First-principles data

Q: What does r²SCAN give for SrCaYRuO6 in Pc?
A: The shear modulus is 73 GPa and the Young's modulus is 188 GPa.

Q: What does r²SCAN+rVV10 give for Ba11Cd6Sb12 in C2/m?
A: The shear modulus is 23 GPa and the Young's modulus is 56 GPa.

Q: What does r²SCAN give for Ag2CdSnTe3S in P1?
A: The shear modulus is 13 GPa and the Young's modulus is 37 GPa.

Q: What does r²SCAN+U give for HfVI6 in P-31m?
A: The shear modulus is 4 GPa and the Young's modulus is 11 GPa.